Simulation summary

Ba3Zn5In2O11 (F-43m); r2SCAN; electron DOS mass m_de 0.28 m_e; N_c at 300 K 3.8e+18 cm⁻³; gap to the next-higher conduction band 2.12 eV; m_h 4.3 m_e; valence-band density-of-states effective mass 12 m_e; valence-band effective DOS at 300 K 1.1e+21 cm⁻³